With r²SCAN+rVV10, we obtain for NbMoTe4 [Pm] an electron occupation of the 5p subshell per tellurium atom of 4.1 and an occupied Te 5p band center relative to the Fermi level of -2.92 eV. With r2SCAN meta-GGA, we obtain for cubic AuLa4Pd12 [Im-3m, no. 229] a reflectance (λ = 450 nm) of 51 %, a reflectance (λ = 550 nm) of 49 %, a reflectance (λ = 633 nm) of 44 % and a reflectance (λ = 650 nm) of 43 %.